Simulation summary

crystal, space group, method, remark, formation energy [eV/atom]
Mo2RhIr, Pmmm, HSE, doubtful: it includes the strain energy of another functional's geometry, -0.3
Ag3SnF7, Cm, GGA-PBEsol, -, -1.6
ScGa3Al4N8, P3m1, PET-MAD-S 1.6 (machine-learned potential), -, -1.3
TiV2Si6, C222, DFT-LDA, doubtful: it includes the strain energy of another functional's geometry, -0.6
CsCu3Se2, P-3m1, GGA-PBEsol, -, -0.4
MoNiSi2, Cm, MACE-MPA-0 (machine-learned potential), -, -0.3
BaSrNF, R3m, HSE, -, -1.8
Ca2GdO3, P-3m1, HSE, not the ground state, -2.9
VOsPt2, P4/mmm, MS0, doubtful: it includes the strain energy of another functional's geometry, -0.4
RuPtCuAl3, Amm2, HSE, -, -0.6
TiV5C3, R3, r²SCAN, -, -0.6
MgRhPdZn, F-43m, HSE, -, -0.7
Pb4ZnS3Se2, I4mm, MACE-MPA-0 (machine-learned potential), -, -0.5
HfIr2Cu, P4/mmm, DFT-LDA, -, -0.6
PdIn2, I4/mcm, HSE, -, -0.5
Cu2CdGeSTe3, Cm, r²SCAN, -, -0.3